First-principles data

Compound	Symmetry	Case	Method	Remark	Surface energy [J/m2]
(100) MgZn$_2$SSe$_2$ surface	I$\bar{4}$m2	d$_{slab}$ = 6.0 Å	DFT-r2SCAN	-	0.5
V$_4$Mo$_5$ intermetallic	I4/mmm	(110)-oriented surface, d$_{slab}$ = 6.5 Å	DFT-HSE06	doubtful: it includes the strain energy of another functional's geometry	3.2
(100) MoGeSi surface	P4/nmm	d$_{slab}$ = 3.4 Å	DFT-HSE06	doubtful: it includes the strain energy of another functional's geometry	2.1
Pd$_4$Au$_5$ intermetallic	I4/mmm	(110)-oriented surface, d$_{slab}$ = 12.0 Å	DFT-PBEsol	-	1.5
FeSi$_2$ (iron silicide)	P4/mmm	(001)-oriented surface, d$_{slab}$ = 10.2 Å	DFT-HSE06	doubtful: it includes the strain energy of another functional's geometry	2.5
ScHfN$_2$ (scandium hafnium nitride)	R$\bar{3}$m	(11$\bar{2}$0)-oriented surface, d$_{slab}$ = 4.8 Å	DFT-HSE06	doubtful: it includes the strain energy of another functional's geometry	3.2
Y$_8$IrZn$_2$ intermetallic	C2/m	(100)-oriented surface, d$_{slab}$ = 8.4 Å	DFT-HSE06	doubtful: it includes the strain energy of another functional's geometry	1.2
(100) LaPdGe$_2$Si surface	I4mm	d$_{slab}$ = 6.7 Å	DFT-PBEsol	-	1.0
(11$\bar{2}$0) B$_4$PAsSb$_2$ surface	R3m	d$_{slab}$ = 5.2 Å	DFT-r2SCAN	-	1.3
(10$\bar{1}$1) mu-phase Ta$_7$Ni$_6$ surface	-	d$_{slab}$ = 8.3 Å	DFT-PBEsol	-	3.1
MgTiN$_2$ (magnesium titanium nitride)	R$\bar{3}$m	(10$\bar{1}$0)-oriented surface, d$_{slab}$ = 3.5 Å	r²SCAN+D3(BJ)	-	2.8
CaLaCuGa intermetallic	F$\bar{4}$3m	(110)-oriented surface, d$_{slab}$ = 12.8 Å	DFT-HSE06	doubtful: it includes the strain energy of another functional's geometry	0.8
BaAuAgGe2	I-4m2	(100) surface, 4.6 Å film	DFT-r2SCAN	-	0.7
MnIr$_2$Ni$_6$ intermetallic	P$\bar{1}$	(001)-oriented surface, d$_{slab}$ = 21.6 Å	vdW-DF-C09	not the ground state; doubtful: it includes the strain energy of another functional's geometry	3.2
LiFeAl$_2$O$_6$ (lithium iron aluminum oxide)	C2/m	(010)-oriented surface, d$_{slab}$ = 8.4 Å	DFT-HSE06	not the ground state	1.4
RuPtNi$_2$ intermetallic	I$\bar{4}$m2	(100)-oriented surface, d$_{slab}$ = 7.3 Å	DFT-PBEsol	-	2.8
MoCo$_8$ intermetallic	I4/mmm	(110)-oriented surface, d$_{slab}$ = 15.8 Å	DFT-r2SCAN	doubtful	2.4
SrAuAs (strontium gold arsenide)	P6$_3$/mmc	(11$\bar{2}$0)-oriented surface, d$_{slab}$ = 8.9 Å	PET-MAD-S 1.6 (machine-learned potential)	-	0.8
(100) AlBN$_2$ surface	P$\bar{4}$m2	d$_{slab}$ = 12.6 Å	DFT-r2SCAN	-	2.0
(010) TlSbO$_4$ surface	Cmmm	d$_{slab}$ = 10.8 Å	SOGGA	-	0.4
ZrInSn intermetallic	Cmcm	(001)-oriented surface, d$_{slab}$ = 6.2 Å	HSEsol	doubtful: it includes the strain energy of another functional's geometry	1.4
RhGe (rhodium germanide)	Pnma	(001)-oriented surface, d$_{slab}$ = 12.9 Å	DFT-r2SCAN	doubtful: it includes the strain energy of another functional's geometry	1.7
BaAl$_2$Si$_2$ (barium aluminum silicide)	I4/mmm	(101)-oriented surface, d$_{slab}$ = 8.0 Å	DFT-HSE06	doubtful: it includes the strain energy of another functional's geometry	0.7
YScAgCu	P4mm	(110) surface, 4.8 Å film	DFT-HSE06	doubtful: it includes the strain energy of another functional's geometry	1.1
(001) Ir$_2$O$_2$F$_3$ surface	C2/c	d$_{slab}$ = 5.4 Å	DFT-r2SCAN	-	1.6
Ni$_3$In intermetallic	I4/mmm	(100)-oriented surface, d$_{slab}$ = 7.5 Å	BEEF-vdW	doubtful: it includes the strain energy of another functional's geometry	1.5
AgSnSb (silver tin antimonide)	F$\bar{4}$3m	(110)-oriented surface, d$_{slab}$ = 7.1 Å	DFT-r2SCAN	-	0.4
LaRhGa	P4/nmm	(100) surface, 8.6 Å film	HSE12s	doubtful: it includes the strain energy of another functional's geometry	1.0
TiCrMnAl intermetallic	F$\bar{4}$3m	(110)-oriented surface, d$_{slab}$ = 8.4 Å	MACE-MPA-0 (machine-learned potential)	-	1.9
Ta$_4$WMo$_5$ intermetallic	P4/mmm	(110)-oriented surface, d$_{slab}$ = 6.8 Å	r²SCAN+SOC	doubtful: it includes the strain energy of another functional's geometry	3.1
CaCo$_2$P$_2$ (calcium cobalt phosphide)	P4/nmm	(100)-oriented surface, d$_{slab}$ = 3.8 Å	BEEF-vdW	doubtful: it includes the strain energy of another functional's geometry	1.1
Mg$_2$HfGa$_5$ intermetallic	I4/mmm	(100)-oriented surface, d$_{slab}$ = 6.0 Å	PET-OMAD-S (machine-learned potential)	-	1.0